Simulation summary

Ba1 Ca4 Te5 in C2/m, -4.5% biaxial strain in the (001) plane, other dimensions held
functional: r2SCAN
ΔE vs. the undeformed cell: 46.54 meV atom⁻¹
mean in-plane normal stress in the tension-positive convention: -5.348 GPa

L11 PdAg
functional: PBEsol
phonon resistivity ρph perpendicular to c at T = 300 K: 3.046 micro-ohm cm
c-axis electron-phonon resistivity at 300 K: 2.284 micro-ohm cm
EPC constant λ: 0.130
electron MFP at 300 K: 42.81 nm

VGe2 in P6222
functional: SevenNet-l3i5 (machine-learned potential)
remark: without LO-TO splitting
highest-frequency Γ mode without LO–TO splitting: 264 cm-1

Cr1 Cu1 O2 in Cmcm, -1.5% uniaxial strain along [100]
functional: HSE06
total magnetic moment per atom: 0.00 Bohr magnetons per atom